rock-salt magnesium oxide, N-vacancy pair (N$_{O}$–v$_{O}$), charge 0, spin 1/2, about C2v symmetry, nucleus: Mg with 1 N at 2.04 Å and 4 O at 2.04 to 2.13 Å, 3.14 Å from the atom with the most spin, mean of 2 alike / DD-PBE0 on HSE06 geometries / ²⁵Mg nuclear quadrupole coupling constant -12.7 MHz / atomic spin population (Voronoi partitioning) 0.096 electrons
ferroelectric orthorhombic hafnium oxide, Mg-H pair (Mg$_{Hf}$–H$_{i}$), charge 0, spin 1/2, about C1 symmetry, nucleus: Mg with 7 O at 2.05 to 2.41 Å and 1 H at 2.16 Å, part of the defect, 2.1 Å from the atom with the most spin / DD-PBE0 on HSE06 geometries (remark: this charge is never the stable one; the electron may be partly the host's own) / ²⁵Mg nuclear quadrupole coupling constant 7.18 MHz / atomic spin population (Voronoi partitioning) -0.005 electrons